First-principles data

CaFe2O4-type BaEr₂O₄
functional: HSE06 hybrid DFT
density ρ: 8.42 g/cm³
ΔE vs. competing phases: -13 meV/atom

tetragonal ErPaO₄ [P4/mmm]
functional: r2SCAN meta-GGA
density ρ: 10.12 g/cm³
ΔE vs. competing phases: -150 meV/atom

Sc3Si2 [P4/mbm]
functional: r²SCAN+rVV10
density ρ: 3.29 g/cm³
ΔE vs. competing phases: 54 meV/atom
crystal binding energy relative to isolated atoms: 5.24 eV atom⁻¹
Fermi-level density of states: 0.76 per eV per atom

orthorhombic BeSiN₂
functional: SCAN
density ρ: 3.26 g/cm³
experiment: density 3.24 g/cm³ (298 K, X-ray)